First-principles data

According to r2SCAN+rVV10, an O vacancy near the SiO2/polar-Al0.25Ga0.75N interfaces (1.0 Å into the amorphous SiO2 from interface 1, the metal face, (0001), of Al0.25Ga0.75N against SiO2, total charge 0, reaction: the O vacancy + H2 → 2 H on its cations) (remark: one path at one site in one model; the reactants have a lower arrangement; not checked against measurements) has a forward barrier of 0.41 eV and a reaction energy (final less initial state) of -0.90 eV. At the HISS level, a regular O atom near the interface of HfO2/SiO2 on Si(001) (1.3 Å into the amorphous SiO2 from interface 4, the lower (001) face of Si against SiO2, total charge +1, reaction: H in a bond of the channel → H on the interface's O) (remark: one path at one site in one model; not checked against measurements) shows a forward barrier of 2.17 eV, a reverse barrier of 1.87 eV and a reaction energy (final less initial state) of 0.30 eV. According to r2SCAN, oxygen vacancy near the a-SiO2/a-InGaZnO4 interface (model 2) (5.4 Å into the amorphous SiO2 from interface 1, total charge 0, reaction: Si-Si + NH3 → Si-NH2 + H-Si) (remark: one path at one site in one model; not checked against measurements) has a forward barrier of 2.52 eV, a reverse barrier of 1.98 eV and a reaction energy (final less initial state) of 0.54 eV. At the HISS level, an oxygen vacancy (V_O) in the vicinity of the β-Ga2O3(-201)/amorphous Al2O3 interface (1.1 Å into the β-Ga2O3 from interface 1, total charge 0, reaction: the O vacancy + H2 → 2 H on its cations) (remark: one path at one site in one model; not checked against measurements) shows a forward barrier of 0.23 eV, a reverse barrier of 1.43 eV and a reaction energy (final less initial state) of -1.20 eV. According to HSE06, an N dangling bond (backed by two Si) near the interface of Si3N4 on Si(001) (0.5 Å into the amorphous Si3N4 from interface 2, total charge 0, reaction: N• + H2 → N-H + H) (remark: one path at one site in one model; the released atom ends up bonded, not free; a carrier stays in the bands, so the reacting atoms have another charge; not checked against measurements) has a forward barrier of 0.26 eV, a reverse barrier of 1.71 eV and a reaction energy (final less initial state) of -1.45 eV. At the HSE06 level, an O vacancy near the interface of SiO2 on the polar faces of 4H-SiC (0.9 Å into the amorphous SiO2 from interface 1, the Si face, (0001), of 4H-SiC against SiO2, total charge +1, reaction: Si-H-Si → Si-Si + H on a nearby anion) (remark: one path at one site in one model; not checked against measurements) shows a forward barrier of 2.41 eV. At the HISS level, a near-interface Si dangling bond with one Si–Si and two Si–O back bonds in a stack of SiO2 on Si0.75Ge0.25(110) coherently strained to Si (1.4 Å into the amorphous SiO2 from interface 1, total charge 0, reaction: Si-H → bare Si + H on a nearby anion) (remark: one path at one site in one model; the same calculation in HSE06 missed its lab check) shows a forward barrier of 3.74 eV, a reverse barrier of 1.01 eV and a reaction energy (final less initial state) of 2.72 eV. According to r2SCAN, O vacancy in the vicinity of the a-Al2O3/a-ZrO2 interface (0.1 Å into the amorphous Al2O3 from interface 1, total charge +1, reaction: H in the O vacancy → the vacancy + H on a nearby anion) (remark: one path at one site in one model; an end point may not be fully relaxed; the reactants have a lower arrangement; not checked against measurements) has a forward barrier of 2.06 eV and a reaction energy (final less initial state) of 1.46 eV. According to HSE06, a Si dangling bond (backed by three Si, a model of the Pb1 centre) near the interface of Si(001)/SiO2 interface (0.6 Å into the Si from interface 2, total charge 0, reaction: Si-H + H2O → Si-OH + H2) (remark: one path at one site in one model; not checked against measurements) has a forward barrier of 1.49 eV. At the RPBE level, a twofold-coordinated N with a dangling bond (bonded to two Si) near Si3N4/Al0.25Ga0.75N interfaces on polar Al0.25Ga0.75N faces (4.8 Å into the amorphous Si3N4 from interface 2, the N face, (000-1), of Al0.25Ga0.75N against Si3N4, total charge 0, reaction: N• + H2 → N-H + H) (remark: one path at one site in one model; not checked against measurements) shows a forward barrier of 0.01 eV, a reverse barrier of 0.26 eV and a reaction energy (final less initial state) of -0.25 eV. According to RPBE, the •Ga≡N3 defect near the interface of SiO2 on polar-face GaN (0.7 Å into the GaN from interface 1, the Ga face, (0001), of GaN against SiO2, total charge 0, reaction: Ga• + NH3 → Ga-NH2 + H) (remark: one path at one site in one model; the released atom ends up bonded, not free; not checked against measurements) has a forward barrier of 1.29 eV, a reverse barrier of 0.03 eV and a reaction energy (final less initial state) of 1.27 eV. At the HISS level, Si dangling bond with two Si and one O back bonds near the Si(001)/Al2O3 interface (0.6 Å into the Si from interface 1, the upper (001) face of Si against Al2O3, total charge 0, reaction: Si• + H2O → Si-OH + H) (remark: one path at one site in one model; the released atom ends up bonded, not free; an end point may not be fully relaxed; more than one step, with one saddle converged; the path dips below its start; not checked against measurements) shows a forward barrier of 0.42 eV. At the r2SCAN level, regular O atom near the a-Al2O3/a-InGaZn4O7 interface (6.4 Å into the amorphous InGaZn4O7 from interface 1, total charge +1, reaction: O-H → H on another O, sought towards the channel's middle) (remark: one path at one site in one model; not checked against measurements) shows a forward barrier of 0.55 eV. According to HISS, a Si dangling bond (backed by two O and one Ge) near the interface of SiO2 on Ge(001) (1.1 Å into the amorphous SiO2 from interface 2, total charge +1, reaction: Si-H + H in a bond of the channel → bare Si + H2) (remark: one path at one site in one model; the bonds that change differ from those named; more than one step, with one saddle converged; the same calculation in HSE06 missed its lab check) has a forward barrier of 2.19 eV and a reverse barrier of 2.50 eV. At the HISS level, non-defect In-O bond near the interface of a-In3GaZn2O8 covered by a-Al2O3 (1.7 Å into the amorphous In3GaZn2O8 from interface 1, total charge 0, reaction: In-O + H2 → In-H + H-O) (remark: one path at one site in one model; not checked against measurements) shows a forward barrier of 0.53 eV, a reverse barrier of 0.12 eV and a reaction energy (final less initial state) of 0.40 eV. At the HSE06 level, regular O atom near the a-Al2O3/a-InGaZnO4 interface (0.6 Å into the amorphous Al2O3 from interface 1, total charge +1, reaction: O-H → H on another O, sought towards the channel's middle) (remark: one path at one site in one model; not checked against measurements) shows a forward barrier of 0.53 eV, a reverse barrier of 1.66 eV and a reaction energy (final less initial state) of -1.13 eV. According to r2SCAN, O vacancy in the vicinity of the a-InGa3Zn2O8/a-HfO2 interface (1.7 Å into the amorphous InGa3Zn2O8 from interface 2, total charge +2, reaction: H in the O vacancy + H on a nearby anion → the vacancy + H2) (remark: one path at one site in one model; not checked against measurements) has a forward barrier of 0.70 eV, a reverse barrier of 0.36 eV and a reaction energy (final less initial state) of 0.34 eV. At the r2SCAN level, a Ge dangling bond (backed by two Si and one Ge) near the interface of SiO2 on relaxed Si0.25Ge0.75(001) (1.4 Å into the Si0.25Ge0.75 from interface 1, total charge 0, reaction: Ge• + HF → Ge-F + H) (remark: one path at one site in one model; the released atom ends up bonded, not free; not checked against measurements) shows a forward barrier of 1.63 eV, a reverse barrier of 1.32 eV and a reaction energy (final less initial state) of 0.31 eV. At the HSE06 level, a near-interface O vacancy in HfO2/SiO2/strained Si0.75Ge0.25(001) (in-plane lattice constant of Si) (2.6 Å into the amorphous SiO2 from interface 1, the upper (001) face of Si0.75Ge0.25 against SiO2, total charge 0, reaction: among the atoms of Si-Si + H2, a step that breaks H-H and forms Hf-O, Si-H and Si-H) (remark: one path at one site in one model; a more direct path may be much lower; the reactants have a lower arrangement; not checked against measurements) shows a forward barrier of 1.49 eV. At the r2SCAN level, an O vacancy near the o-Hf0.5Zr0.5O2(100)/a-SiO2 interface (1.8 Å into the amorphous SiO2 from interface 1, total charge 0, reaction: Si-Si + a free H atom → Si• + H-Si, or a bridge of H) (remark: one path at one site in one model; an end point may not be fully relaxed; may include a change elsewhere in the stack; more than one step, with one saddle converged; not checked against measurements) shows a forward barrier of 0.04 eV. According to HISS, regular O atom near the a-HfO2/a-InGaZnO4 interface (6.5 Å into the amorphous InGaZnO4 from interface 2, total charge +1, reaction: O-H → H on another O, sought towards the channel's middle) (remark: one path at one site in one model; not checked against measurements) has a forward barrier of 0.41 eV, a reverse barrier of 0.91 eV and a reaction energy (final less initial state) of -0.49 eV. At the HISS level, an O vacancy near the interface of Si4O5N2 on Si(001) (0.3 Å into the amorphous Si4O5N2 from interface 1, total charge 0, reaction: Si-Si + H2O → Si-OH + H-Si) (remark: one path at one site in one model; an end point may not be fully relaxed; more than one step, with one saddle converged; the path dips below its start; not checked against measurements) shows a forward barrier of 0.60 eV. According to HSE06, a near-interface N dangling bond back-bonded to three Ga for Si3N4 on polar GaN faces (0.9 Å into the GaN from interface 2, the N face, (000-1), of GaN against Si3N4, total charge 0, reaction: N-H + H′2 → N-H′ + HH′) (remark: one path at one site in one model; more than one step, with one saddle converged; not checked against measurements) has a forward barrier of 2.15 eV and a reverse barrier of 1.47 eV. At the r2SCAN level, an oxygen vacancy (V_O) in the vicinity of the β-Ga2O3(010)/amorphous SiO2 interface (0.8 Å into the β-Ga2O3 from interface 1, total charge +1, reaction: H in the O vacancy → the vacancy + H on a nearby anion) (remark: one path at one site in one model; an end point may not be fully relaxed; not checked against measurements) shows a forward barrier of 1.74 eV.